[rev-vdW-DF2] RuHCl(CO)3/Ru(0001) adsorption system (remark: a ligand is bound by another atom than usual; some starts fell apart, so it may be short-lived): sum of net atomic Bader charges over the adsorbate = -1.18 e, adsorbate-induced work function change, one adsorbate per 1.02 nm² = 0.38 eV, highest adsorbate normal-mode frequency (harmonic approximation) = 2019 1/cm